Computed values

LAK on r²SCAN geometries run on amorphous In-Ga mixed oxide with a molar In-to-Ga ratio of 1:1, In atom (bonded to 6 O; to 7 O without the defect; 2.24 Å from the defect) at an O vacancy (charge +2; the missing O was bonded to 4 In; nearest metals In at 2.1 Å, In at 2.2 Å, In at 2.5 Å, In at 2.7 Å and Ga at 3.7 Å) (remark: such values missed their lab check, which had only other elements; a learned potential made the glass) finished: quadrupole coupling constant C_Q of ¹¹⁵In = -81 MHz
r²SCAN run on amorphous In-Ga-Zn oxide (In:Ga:Zn = 3:2:1), In atom (with a share of the trapped electrons; neighbours O at 2.11, 2.15 and 2.20 Å; nearest metal In at 2.80 Å; 2.22 Å from the defect) at an O vacancy holding one H (charge -1; as H on metal; the missing O was bonded to 2 In and 2 Ga; nearest metals Ga at 2.0 Å, In at 2.1 Å, In at 2.2 Å, Ga at 2.2 Å and In at 3.5 Å) (remark: such values missed their lab check, which had only other elements; a learned potential made the glass; metals trap two of the electrons, and in HSE06 such forms are almost never as stable as charge +1) finished: quadrupole coupling constant C_Q of ¹¹⁵In = -378 MHz, electric field gradient asymmetry parameter = 0.07
r²SCAN run on amorphous In-Ga-Zn oxide (In:Ga:Zn = 5:1:6), In atom (bonded to 5 O; 3.74 Å from the defect) at an O vacancy (charge +2; the missing O was bonded to 1 In and 3 Zn; nearest metals Zn at 2.0 Å, In at 2.3 Å, Zn at 2.4 Å, Zn at 2.5 Å and In at 3.6 Å) (remark: such values missed their lab check, which had only other elements; a learned potential made the glass) finished: quadrupole coupling constant C_Q of ¹¹⁵In = 103 MHz, electric field gradient asymmetry parameter = 0.66
r²SCAN run on low-density amorphous InGaZnO4 (4.75 g/cm³), In atom (bonded to 5 O at 2.09 to 2.29 Å), defect-free, melt-quenched sample 8 (remark: such values missed their lab check, which had only other elements; a learned potential made the glass) finished: quadrupole coupling constant C_Q of ¹¹⁵In = 278 MHz, electric field gradient asymmetry parameter = 0.45
HSE06 on r²SCAN geometries run on In2O3 with an amorphous structure, In atom (bonded to 6 O; 3.25 Å from the defect) at interstitial H (charge +1; as a hydroxyl; nearest metals In at 2.6 Å, In at 2.6 Å, In at 2.9 Å, In at 3.0 Å and In at 3.2 Å) (remark: such values missed their lab check, which had only other elements; a learned potential made the glass) finished: quadrupole coupling constant C_Q of ¹¹⁵In = 270 MHz
r²SCAN run on amorphous In-Zn mixed oxide with a molar In-to-Zn ratio of 1:2, In atom (bonded to 6 O at 2.14 to 2.37 Å), defect-free, melt-quenched sample 2 (remark: such values missed their lab check, which had only other elements; a learned potential made the glass; the sign means little, as η is near 1) finished: quadrupole coupling constant C_Q of ¹¹⁵In = -165 MHz, electric field gradient asymmetry parameter = 0.92
LAK on r²SCAN geometries run on amorphous In-Zn mixed oxide with a molar In-to-Zn ratio of 1:1, In atom (neighbours O at 2.04, 2.06 and 2.10 Å; H at 1.75 Å; nearest metal Zn at 2.97 Å; 1.75 Å from the defect) at interstitial H (charge -1; as H on metal; nearest metals In at 1.7 Å, In at 1.9 Å, In at 2.7 Å, In at 2.8 Å and In at 3.4 Å) (remark: such values missed their lab check, which had only other elements; a learned potential made the glass; usually not the lowest form at this charge) finished: quadrupole coupling constant C_Q of ¹¹⁵In = 147 MHz, electric field gradient asymmetry parameter = 0.33
HSE06 on r²SCAN geometries run on amorphous In-Zn mixed oxide with a molar In-to-Zn ratio of 1:5, In atom (neighbours O at 2.11, 2.17, 2.23 and 2.30 Å; H at 1.74 Å; nearest metal Zn at 3.05 Å; 1.74 Å from the defect) at an O vacancy holding two H (charge 0; as two H on metals; the missing O was bonded to 3 In; nearest metals In at 2.0 Å, In at 2.3 Å, In at 2.8 Å, Zn at 3.5 Å and Zn at 3.6 Å) (remark: such values missed their lab check, which had only other elements; a learned potential made the glass) finished: quadrupole coupling constant C_Q of ¹¹⁵In = -345 MHz, electric field gradient asymmetry parameter = 0.74
r²SCAN with semicore states run on amorphous In-Ga-Zn oxide (In:Ga:Zn = 2:1:1), In atom (bonded to 6 O at 2.09 to 2.32 Å), defect-free, quenched sample 6 (remark: such values missed their lab check, which had only other elements; a learned potential made the glass) finished: quadrupole coupling constant C_Q of ¹¹⁵In = 247 MHz
HSE06 on r²SCAN geometries run on amorphous phase of In-Ga-Zn-O with 10:1:1 cation stoichiometry, In atom (bonded to 5 O; to 6 O without the defect; 3.32 Å from the defect) at interstitial H (charge -1; as a hydroxyl; nearest metals In at 2.5 Å, In at 2.8 Å, In at 2.8 Å, Ga at 2.8 Å and Zn at 2.9 Å) (remark: such values missed their lab check, which had only other elements; a learned potential made the glass; it may ionize in a larger cell; metals trap two of the electrons, and in HSE06 such forms are almost never as stable as charge +1; includes a lasting rearrangement of the glass) finished: quadrupole coupling constant C_Q of ¹¹⁵In = 181 MHz
LAK on r²SCAN geometries run on amorphous phase of In-Ga-Zn-O with 2:2:1 cation stoichiometry, In atom (bonded to 6 O; 2.79 Å from the defect) at interstitial H (charge -1; as H on metal; nearest metals In at 1.9 Å, In at 2.0 Å, In at 2.8 Å, In at 3.1 Å and In at 3.4 Å) (remark: such values missed their lab check, which had only other elements; a learned potential made the glass; usually not the lowest form at this charge) finished: quadrupole coupling constant C_Q of ¹¹⁵In = 98 MHz
LAK on r²SCAN geometries run on amorphous phase of In-Ga-Zn-O with 5:1:3 cation stoichiometry, In atom (bonded to 5 O at 2.05 to 2.32 Å), defect-free, melt-quenched sample 1 (remark: such values missed their lab check, which had only other elements; a learned potential made the glass) finished: quadrupole coupling constant C_Q of ¹¹⁵In = 309 MHz
LAK on r²SCAN geometries run on amorphous In-Ga mixed oxide with a molar In-to-Ga ratio of 3:1, In atom (bonded to 6 O; 3.14 Å from the defect) at interstitial H (charge +1; as a hydroxyl; nearest metals Ga at 2.3 Å, In at 2.6 Å, In at 2.8 Å, In at 3.0 Å and In at 3.0 Å) (remark: such values missed their lab check, which had only other elements; a learned potential made the glass) finished: quadrupole coupling constant C_Q of ¹¹⁵In = 256 MHz
LAK on r²SCAN geometries run on amorphous phase of In-Ga-Zn-O with 4:1:1 cation stoichiometry, In atom (bonded to 5 O and 1 H; to 6 O without the defect; 2.29 Å from the defect) at an O vacancy holding two H (charge +2; as one H on metal and a hydroxyl; the missing O was bonded to 2 In, 1 Ga and 1 Zn; nearest metals In at 1.6 Å, Ga at 2.4 Å, In at 2.5 Å, Zn at 2.8 Å and In at 3.7 Å) (remark: such values missed their lab check, which had only other elements; a learned potential made the glass) finished: quadrupole coupling constant C_Q of ¹¹⁵In = 203 MHz
r²SCAN run on amorphous In-Zn oxide (In:Zn = 1:3), In atom (bonded to 5 O; 2.71 Å from the defect) at an O vacancy holding one H (charge +1; as H on metal; the missing O was bonded to 2 In and 1 Zn; nearest metals Zn at 1.8 Å, In at 2.1 Å, Zn at 2.7 Å, In at 2.7 Å and Zn at 2.9 Å) (remark: such values missed their lab check, which had only other elements; a learned potential made the glass; includes a lasting rearrangement of the glass) finished: quadrupole coupling constant C_Q of ¹¹⁵In = 213 MHz, electric field gradient asymmetry parameter = 0.41
LAK on r²SCAN geometries run on amorphous In-Ga-Zn oxide (In:Ga:Zn = 1:1:2), In atom (bonded to 6 O at 2.01 to 2.41 Å), defect-free, quenched sample 5 (remark: such values missed their lab check, which had only other elements; a learned potential made the glass; the sign means little, as η is near 1) finished: quadrupole coupling constant C_Q of ¹¹⁵In = 280 MHz